First-principles data

Crystal	Case	Method	Migration barrier [eV]
hcp Co	diffusion of interstitial hydrogen, path: the lowest for long-range travel	RPBE	0.52